- simulation model 2 of a non-crystalline SiO2 layer over non-crystalline InGaZnO4, N on O's site with added H (charge +5; spin moment 1 μB; 0.9 Å into the amorphous InGaZnO4 from the interface; nearest its centre are Zn at 1.9 Å, O at 2.2 Å and Ga at 2.4 Å) in a stack: PBEsol on HSE06 geometries (remark: atoms' shifts narrowly missed their lab check; one small model of the interface; includes a wider rearrangement of the stack; an unsure alignment; atoms move off their sites) defect-induced O 1s BE shift in the initial-state approximation (one atom, 3.1 Å from the defect center) 2.27 eV, defect-induced O 1s BE shift in the initial-state approximation (one atom, 3.2 Å from the defect center) 1.21 eV, defect-induced In 3d BE shift in the initial-state approximation (one atom, 3.2 Å from the defect center) 1.48 eV, defect-induced In 3d BE shift in the initial-state approximation (one atom, 4.0 Å from the defect center) 1.13 eV, defect-induced Si 2p BE shift in the initial-state approximation (one atom, 4.5 Å from the defect center) 1.50 eV, defect-induced O 1s BE shift in the initial-state approximation (one atom, 4.8 Å from the defect center) 1.69 eV